PBE gives Ga$_2$AlPAs$_2$ in Imm2, #44 a lattice constant a of 4.005 Å, a lattice constant b of 12.01 Å, a lattice constant c of 5.658 Å, a density of 4.236 g/cm³, a mean distance to the nearest neighbour of 2.423 Å and a shortest distance between two atoms of 2.394 Å. PBEsol predicts that a (100)-oriented surface of beta-tin-type indium monoantimonide in I$\bar{4}$m2, #119 (film thickness 11.6 Å) has a mean distance to the nearest neighbour of 3.021 Å, a distance between the film's outermost nuclei of 9.522 Å and a shortest distance between two atoms of 3.019 Å. PET-OMat-S (machine-learned potential) gives a (11$\bar{2}$0)-oriented surface of hexagonal cadmium(II) telluride in P6$_3$mc, #186 (film thickness 4.6 Å) a surface energy of 0.14 J/m². r2SCAN predicts that a (100)-oriented surface of ordered Ge$_{0.5}$Si$_{0.5}$O$_2$ in P$\bar{4}$2$_1$m, #113 (film thickness 8.5 Å) has an ionization potential of 8.87 eV. rev-vdW-DF2 predicts that an atomically thin sheet of TlGaSeTe in R3m, #160 (1 monolayer) (remark: doubtful) has an electron affinity of 5.10 eV. HSEsol predicts that a (100)-oriented surface of Hg$_2$ZnSeTe$_2$ in Imm2, #44 (film thickness 4.4 Å) has a calculated band gap of 2.01 eV. PBE+D3(BJ) gives an atomically thin sheet of W$_2$MoS$_3$Se$_3$ in Cm, #8 (2 ML) (remark: doubtful) an electron affinity of 3.65 eV. PBEsol gives LiSrAlIn$_2$P$_4$ in P$\bar{4}$2m, #111 a volume of 24.5 Å³ per atom. PBE+D3(BJ) gives an atomically thin sheet of WMo$_2$S$_6$ in Cm, #8 (1 monolayer) a cleavage energy of 0.53 J/m². PBEsol gives LaScAs$_2$O$_8$ in I$\bar{4}$m2, #119 a volume of 13.5 Å³ per atom. HSE06@PBE gives the (11-20) surface of MgCdSSe in P3m1 (8.3 Å film) a calculated smallest direct gap of 3.269 eV. PBEsol predicts that ScInO$_3$ in R$\bar{3}$, #148 has an elastic constant C33 of 233.8 GPa, an elastic constant C44 of 72.17 GPa, a Poisson's ratio (Hill average) of 0.320, a longitudinal speed of sound in a polycrystal of 6.927 km/s, a transverse speed of sound in a polycrystal of 3.564 km/s and an elastic Debye temperature of 517.2 K.